DFT (r2SCAN) gives a Zn atom (with a share of the trapped electrons; neighbours O at 2.02, 2.03 and 2.07 Å; nearest metal Ga at 2.63 Å; 1.59 Å from the defect) at an O vacancy holding one H (charge -1; as H on metal; the missing O was bonded to 1 Ga and 2 Zn; nearest metals Zn at 1.3 Å, Zn at 1.6 Å, Ga at 1.7 Å, In at 3.1 Å and Zn at 3.5 Å) in low-density non-crystalline InGaZnO₄ (mass density 5.24 g/cm³) (remark: such values missed their lab check; a learned potential made the glass; metals trap two of the electrons, and in HSE06 such forms are almost never as stable as charge +1) a QCC C_Q for Zn-67 of -14.5 MHz and a η (EFG) of 0.48.